Simulation summary

4H-SiC, Sc_Si–Cl_C center, 4H polytype, charge -1, spin 1/2, on the hexagonal site of C and the quasi-cubic site of Si, about C1 symmetry, nucleus: Si with 4 C at 1.88 to 1.89 Å and 1 Si at 2.63 Å, 2.63 Å from the atom with the most spin; HSE06 (remark: rough, as it's sensitive to the k-mesh; the isotropic part lacks core polarization); principal ²⁹Si hyperfine value (smallest in size) -40.5 MHz; principal ²⁹Si hyperfine value (middle in size) -40.7 MHz; principal ²⁹Si hyperfine value (largest in size) -45.1 MHz
α-quartz SiO2 (P3221, #154), Mg_Si–Ga_Si center, charge 0, spin 1/2, about C1 symmetry, nucleus: Si with 4 O at 1.58 to 1.72 Å, 2.42 Å from the atom with the most spin; HSE06 (remark: the isotropic part lacks core polarization); principal ²⁹Si hyperfine value (smallest in size) 10.9 MHz; principal ²⁹Si hyperfine value (middle in size) 12.4 MHz; principal ²⁹Si hyperfine value (largest in size) 13.3 MHz
zinc-blende SiGe (F-43m), interstitial F next to interstitial O, an ordered alloy, charge 0, spin 1/2, about Cs symmetry, nucleus: Si with 4 Ge at 2.39 to 2.40 Å, 5.95 Å from the atom with the most spin; HSE06 (remark: this charge is never the stable one; sensitive to the k-mesh; the isotropic part lacks core polarization); principal ²⁹Si hyperfine value (smallest in size) -15.2 MHz; principal ²⁹Si hyperfine value (middle in size) -16.0 MHz; principal ²⁹Si hyperfine value (largest in size) -23.4 MHz
hafnon (HfSiO4), Ti_Hf, charge -1, spin 1/2, about D2d symmetry, nucleus: Si with 4 O at 1.61 to 1.63 Å, 3.6 Å from the atom with the most spin, mean of 4 alike; HSE06 (remark: the isotropic part lacks core polarization); principal ²⁹Si hyperfine value (smallest in size) 0.54 MHz; principal ²⁹Si hyperfine value (middle in size) 0.72 MHz; principal ²⁹Si hyperfine value (largest in size) 1.41 MHz
β-Si3N4 (P63/m), P on Si's site next to Ti on Si's site, charge 0, spin 1/2, about C1 symmetry, nucleus: Si with 4 N at 1.67 to 1.76 Å, 2.95 Å from the atom with the most spin; HSE06 (remark: the isotropic part lacks core polarization); principal ²⁹Si hyperfine value (smallest in size) -21.5 MHz; principal ²⁹Si hyperfine value (middle in size) -22.3 MHz; principal ²⁹Si hyperfine value (largest in size) -24.5 MHz
c-Si, Cr_i–Au_Si center, charge -1, spin 2, about Cs symmetry, nucleus: Si with 4 Si at 2.36 Å, 6.08 Å from the atom with the most spin, mean of 2 alike; HSE06 (remark: sensitive to the k-mesh; the isotropic part lacks core polarization); principal ²⁹Si hyperfine value (smallest in size) 4.84 MHz; principal ²⁹Si hyperfine value (middle in size) 5.09 MHz; principal ²⁹Si hyperfine value (largest in size) 7.09 MHz
C (Fd-3m), Si on C's site next to a vacancy of C, charge 0, spin 1, about D3d symmetry, nucleus: Si with 6 C at 1.98 to 1.99 Å, part of the defect, 1.98 Å from the atom with the most spin; HSE06 (remark: the isotropic part lacks core polarization); principal ²⁹Si hyperfine value (smallest in size) 91.6 MHz; principal ²⁹Si hyperfine value (middle in size) 96.6 MHz; principal ²⁹Si hyperfine value (largest in size) 96.6 MHz